Relaxed structures from a DFT study of the gas-phase ligand exchange TiH2I2 + BH3 → TiH3I + BH2I

They can include metastable forms and fragments. Learned potentials proposed many of the starting structures.

The reactants' complex (1 B, 5 H, 2 I and 1 Ti atoms, singlet), relaxed in ωB97X-D3(BJ):
9
pbc="F F F"
Ti -0.447 0.588 -0.312
H -0.488 -1.292 0.154
H -0.362 1.671 0.921
I -2.945 0.357 -0.417
I 0.479 2.046 -2.136
B 0.706 -1.007 0.417
H 1.117 -0.502 -0.657
H 0.574 0.025 1.161
H 1.366 -1.885 0.869
